DFT results

When Al3As2P (Imm2, no. 44) is calculated with LDA, the bulk modulus is 80 GPa.
When Al3As2Sb (I-4m2, no. 119) (keeping the Ga3As2Sb lattice) is calculated with PBE+D4, the shear modulus (Hill average) is 36.60 GPa, the Young's modulus (Hill average) is 92.49 GPa, the elastic constant C11 is 122.0 GPa, the elastic constant C12 is 25.85 GPa and the elastic constant C13 is 48.56 GPa.
We ran r²SCAN+D3(BJ) on 1T-tin disulfide and found that its theoretical smallest direct gap is 2.147 eV. As measured, SnS2 (P-3m1) has a smallest direct gap of 2.88 eV (CdI2 type, single crystal, forbidden direct transitions, optical absorption).
We ran r2SCAN on Hf3Si5Ti2Zr2 (C2, no. 5) (pressure: 1.5 GPa) and found that its density of states within about 0.4 eV of the Fermi level is 0.614 states/eV per atom.
We ran GW (G0W0@PBE) on sodium nitrate (NaNO3) (R32, no. 155) (+6.75% shear, axes [1-100] and [0001]) and found that its theoretical band gap is 7.23 eV.
When zinc-blende InSb (F-43m) (+1% uniaxial strain along [111], other dimensions held) is calculated with PET-MAD-S 1.6 (machine-learned potential), the energy relative to the unstrained cell is 0.963 meV/atom and the uniaxial stress, positive in tension is 0.842 GPa.
When Mn24Sc4Ti (I-43m, no. 217) is calculated with PBE, the lattice constant a is 8.913 Å.
We ran PBE on Ru2Co3Cu5 (P-6m2) and found that its density of states within about 0.2 eV of the Fermi level is 0.829 states/eV per atom, its spin polarisation near the Fermi level is -14.70 % and its largest spin moment on one atom is 1.427 μB.